We ran r²SCAN on La3Mg7Sn4 (space group #12) and found that its compression modulus is 51 GPa. When AuZnIn4 (space group #123) is calculated with r²SCAN, the compression modulus is 58 GPa. When La3HfP5 (space group #193) is calculated with r²SCAN, the compression modulus is 80 GPa. We ran r²SCAN on PrTa3O9 (space group P21/m) and found that its compression modulus is 145 GPa.